Simulation summary

Ca2HfFeO6 (Fm-3m) was studied in CHGNet 0.3.0 (machine-learned potential), where its V/N equals 13 Å³ per atom.

Gd2Sc2O (P4/mmm) (at 8 GPa) was studied in hybrid DFT (HSE06), where its DOS near E_F (about ±0.2 eV) equals 0.502 states/eV per atom, its spin polarisation near the Fermi level equals 2.98 % and its maximum site-projected spin moment equals 6.958 μB.

monoclinic Sn₂PtSe₆ (tin platinum selenide) (C2/m, No. 12) (biaxially strained by +2% in the (001) plane, cell otherwise fixed) was studied in r²SCAN+rVV10, where its calculated minimum vertical band gap equals 1.205 eV.

Within rVV10, triclinic C₁₀H₄O₂Se₄ (P-1, No. 2) (remark: doubtful: the cell isn't fully relaxed) is found to have a m_e* of 2.35 m_0.